Calculated properties

| crystal | symmetry | case | functional | remark | result |
|---|---|---|---|---|---|
| Fe4Co8Ga3Ge | R-3m | - | r2SCAN+DMFT at 600 K with a fixed double counting, paramagnetic, with an assumed rate for phonons | - | resistivity at 600 K by DMFT 195 μΩ cm; paramagnet's Seebeck coefficient at 600 K by DMFT -25 μV/K |
| cubic Fe4NaP12 | Im-3 | double counting: fixed, bands: r2scan, kelvin: 600 | r2SCAN+DMFT at 600 K with a fixed double counting, paramagnetic, with an assumed rate for phonons | - | resistivity at 600 K by DMFT 206 μΩ cm |
| monoclinic In10CdCo5 | Pm | - | r2SCAN+DMFT at 600 K with a fixed double counting, paramagnetic, with an assumed rate for phonons | with mostly assumed scattering | resistivity at 600 K by DMFT 163 μΩ cm |
| tetragonal Fe8Tl5Te10 | I4/m | double counting: fixed, bands: r2scan, kelvin: 600 | r2SCAN+DMFT at 600 K with a fixed double counting, paramagnetic, with an assumed rate for phonons | - | resistivity at 600 K by DMFT 526 μΩ cm; paramagnet's Seebeck coefficient at 600 K by DMFT -39 μV/K |